Crystal & Space group & System & Theory & Shortest S-Si distance [Å] & Shortest S-V distance [Å] & Distance of S from the nearest ideal V site (a vacated one) [Å] \\
\hline
hexagonal vanadium disilicide & P6_222, No. 180 & S trapped at a vacancy of V, S next to 6 Si and 1 V & DFT-r2SCAN & 2.15 & 2.45 & 0.83 \\